Compound & Space group & Case & Functional & Result \\
\hline
Ga5AlAs6 & R3 & +3.6% biaxial strain in the (0001) plane & PET-MAD-S 1.6 (machine-learned potential) & strain energy per atom 26.69 meV atom⁻¹; avg. in-plane stress (+ = tension) 4.944 GPa \\
Al3 N8 V3 & Pm, No. 6 & under biaxial strain of +1.5% in the (100) plane, other dimensions fixed & SevenNet-l3i5 (machine-learned potential) & strain energy per atom 5.058 meV atom⁻¹; avg. in-plane stress (+ = tension) 4.394 GPa \\
hexagonal-diamond Ge & P6$_3$/mmc, No. 194 & uniaxially strained by +0.8% along [11$\bar{2}$0] & Tersoff (force field) & strain energy per atom 0.678 meV atom⁻¹; uniaxial normal stress (compression negative) 1.173 GPa \\
wurtzite LiCl & - & under biaxial strain of -1.6% in the (0001) plane & SCAN & strain energy per atom 1.870 meV atom⁻¹; avg. in-plane stress (+ = tension) -0.731 GPa \\
Mo2 Se3 Te5 W2 & P3m1, No. 156 & under biaxial strain of +0.8% in the (0001) plane & rev-vdW-DF2 & strain energy per atom 1.520 meV atom⁻¹; avg. in-plane stress (+ = tension) 1.355 GPa \\
Cd2 S1 Te1 & P3m1, No. 156 & under biaxial strain of +1.5% in the (0001) plane & Stillinger-Weber (force field) & strain energy per atom 3.827 meV atom⁻¹; avg. in-plane stress (+ = tension) 1.402 GPa \\
CrNbS4 & Cmmm & -2.25% biaxial strain in the (001) plane, other dimensions held & PET-OMat-S (machine-learned potential) & strain energy per atom 13.84 meV atom⁻¹; avg. in-plane stress (+ = tension) -5.412 GPa \\
CdZn2O3 & P63mc & +2.4% uniaxial strain along [0001], other dimensions held & PET-OMAD-S (machine-learned potential) & strain energy per atom 4.885 meV atom⁻¹; uniaxial normal stress (compression negative) 4.969 GPa \\
F1 K1 & Fm$\bar{3}$m, No. 225 & under biaxial strain of +1.6% in the (001) plane & r2SCAN & strain energy per atom 1.758 meV atom⁻¹; avg. in-plane stress (+ = tension) 1.263 GPa \\
Al1 Ga1 N1 P1 & Pmm2, No. 25 & under biaxial strain of -2% in the (001) plane & LDA & strain energy per atom 6.867 meV atom⁻¹; avg. in-plane stress (+ = tension) -3.672 GPa \\
Ge3 Si5 & P$\bar{4}$3m, No. 215 & under biaxial strain of -2.4% in the (111) plane & Tersoff (force field) & strain energy per atom 15.95 meV atom⁻¹; avg. in-plane stress (+ = tension) -5.225 GPa \\
Pb2 Se1 Te1 & Pmc2$_1$, No. 26 & under biaxial strain of -1.5% in the (100) plane & GFN1-xTB (tight binding) & strain energy per atom 2.117 meV atom⁻¹; avg. in-plane stress (+ = tension) -0.801 GPa \\
C5 Nb1 Ta2 W2 & R$\bar{3}$m, No. 166 & under biaxial strain of +3% in the (0001) plane & PET-MAD-S 1.6 (machine-learned potential) & strain energy per atom 25.35 meV atom⁻¹; avg. in-plane stress (+ = tension) 12.69 GPa \\
Al3 Hf1 Ni3 Zr2 & Amm2, No. 38 & under biaxial strain of +0.75% in the (001) plane & MACE-MPA-0 (machine-learned potential) & strain energy per atom 1.160 meV atom⁻¹; avg. in-plane stress (+ = tension) 1.536 GPa \\
Fe3 In2 & R$\bar{3}$m, No. 166 & under biaxial strain of +1% in the (0001) plane & PET-OMat-S (machine-learned potential) & strain energy per atom 2.073 meV atom⁻¹; avg. in-plane stress (+ = tension) 2.006 GPa \\
CuAu-ordered InGaSb$_2$ & P$\bar{4}$m2, No. 115 & uniaxially strained by -1.6% along [100] & PET-OMat-S (machine-learned potential) & strain energy per atom 1.498 meV atom⁻¹; uniaxial normal stress (compression negative) -0.898 GPa \\
In1 O6 Sc3 & R3, No. 146 & under biaxial strain of +2% in the (0001) plane, other dimensions fixed & PBE & strain energy per atom 11.99 meV atom⁻¹; avg. in-plane stress (+ = tension) 7.899 GPa \\
MgZn3O4 & P3m1 & -3% uniaxial strain along [0001] & PBE & strain energy per atom 3.882 meV atom⁻¹; uniaxial normal stress (compression negative) -2.769 GPa \\
Ge1 Nb1 Si3 Ti1 & C2, No. 5 & uniaxially strained by -1% along [100] & SevenNet-0 (machine-learned potential) & strain energy per atom 0.706 meV atom⁻¹; uniaxial normal stress (compression negative) -1.535 GPa \\
α-NaAlO$_2$ & - & uniaxially strained by -1% along [1$\bar{1}$00] & PBE+D3 & strain energy per atom 0.920 meV atom⁻¹; uniaxial normal stress (compression negative) -3.134 GPa \\
Co6 Ge3 Nb1 Si3 & P6mm, No. 183 & [0001]–[1$\bar{1}$00] shear strain: +1.5% & MACE-MPA-0 (machine-learned potential) & strain energy per atom 0.590 meV atom⁻¹; shear stress component 1.015 GPa \\
C1 Ru1 Zr1 & P$\bar{6}$2m, No. 189 & under biaxial strain of +2.4% in the (11$\bar{2}$0) plane, other dimensions fixed & PET-OMat-S (machine-learned potential) & strain energy per atom 23.43 meV atom⁻¹; avg. in-plane stress (+ = tension) 11.65 GPa \\
MoSeTe & - & sheet, +4.5% biaxial strain in its plane & PET-OMat-S (machine-learned potential) & strain energy per atom 37.73 meV atom⁻¹; mean in-plane 2D stress (positive = tensile) 3.615 N/m \\
Hf1 O4 Zr1 & P$\bar{4}$m2, No. 115 & ε = +2% along [100], all other strain components zero & PBE & strain energy per atom 4.816 meV atom⁻¹; uniaxial normal stress (compression negative) 6.728 GPa \\